DFT results

- Tl$_5$Te$_2$Br (I4/mcm), $\mathrm{Cl_{Br}}$ defect, substituted fraction x = 1/4: DFT (LDA) (remark: doubtful: it includes the strain energy of another functional's geometry) substitution energy -0.04 eV